When H diffusion along the [1-100] symmetric tilt boundary with a (11-21) boundary plane in hcp Ru is calculated with DFT-PBEsol (remark: the same calculation in r2SCAN missed its lab check), the segregation energy relative to the most stable site in bulk Ru (negative = favourable) is 0.01 eV.